Computed values

Mg3N2O8 (space group P21/c) | DFT-PBE | shortest center-to-vertex distance in the Mg coordination polyhedron: 2.000 angstrom | maximum distance from Mg to its first-shell neighbors: 2.167 angstrom
defect chalcopyrite ZnGa2S4 (space group I-4), +2% biaxial strain in the (001) plane, other dimensions held | HSE06@PBE | computed minimum direct band gap: 3.268 eV